Calculations on Ni2BrCl3 in P-1 (P-1 order with 43% unlike pairs) with r2SCAN+rVV10 yield a formation energy from the elements of -0.70 eV/atom.
With DFT (LDA), we obtain for monoclinic intermetallic Au2Ag3 in P2/m, No. 10 a formation energy from the elements of -0.04 eV/atom.
With PET-OMat-S (machine-learned potential), we obtain for orthorhombic intermetallic MnFePd2Ni4 in Pmm2, No. 25 a formation energy from the elements of -0.09 eV/atom.
Calculations on CsMg4SbAs2 in P4/mmm with DFT-r2SCAN yield a formation energy from the elements of -0.75 eV/atom.
With rVV10, we obtain for triclinic C10H8Cl2AgI2N2 in P-1, No. 2 a formation energy from the elements of -0.12 eV/atom.
Calculations on Ca2Au6In in Fm-3m with PET-MAD-S 1.6 (machine-learned potential) yield a formation energy from the elements of -0.52 eV/atom.
With BLYP, we obtain for Zr2MoGe6 in C222 a formation energy from the elements of -0.15 eV/atom.
With DFT-r2SCAN, we obtain for Pb2SrCaS4 in P2/m a formation energy from the elements of -1.55 eV/atom.
With PET-OMat-S (machine-learned potential), we obtain for tetragonal cerium ruthenium arsenide (CeRu2As2) in I4/mmm, No. 139 a formation energy from the elements of -0.69 eV/atom.
Calculations on Rh4PtSi2 in R-3m with DFT-HSE06 yield a formation energy from the elements of -0.63 eV/atom.
Calculations on rhombohedral Mg5Hg2S4Se3 in R3m, No. 160 with DFT-HSE06 yield a formation energy from the elements of -1.12 eV/atom.
Calculations on trigonal lanthanum aluminum lutetium oxide (La2Al3LuO9) in P3m1, No. 156 with DFT-r2SCAN yield a formation energy from the elements of -2.99 eV/atom.